Computed values

r²SCAN run on Ca2PdAs [P21/m] finished: average Bader charge of Ca = 1.37 e, average Bader charge of Pd = -1.25 e, average Bader charge of As = -1.49 e
r²SCAN+rVV10 run on Cs3Rb4KCl8 [R-3m] finished: electron effective mass = 0.44 m_0